DFT results

| compound | space group | system | functional | result |
|---|---|---|---|---|
| Y2Al3Si2 | C2/m | -3.6% biaxial strain in the (100) plane | HISS | electronic density of states near the Fermi level (within about 0.2 eV) 0.237 states/eV per atom |
| CuLi2AsS4 | I-42m | - | MACE-MPA-0 (machine-learned potential) | heat of formation -0.59 eV/atom |
| SnGa3Zn4Sr2 | P-4m2 | -1.2% isotropic strain within the (110) plane | PET-OMat-S (machine-learned potential) | energy difference ΔE with respect to the unstrained lattice 1.798 meV atom⁻¹; mean in-plane stress (negative in compression) -1.087 GPa |
| SnMn3 | Pm-3n | same cell size and shape as V3Sn | PET-OMat-S (machine-learned potential) | longitudinal sound velocity v_l (polycrystalline) 3.360 km s⁻¹; transverse sound velocity v_t of the polycrystalline aggregate 1.639 km s⁻¹; Θ_D (elastic) 220.9 K |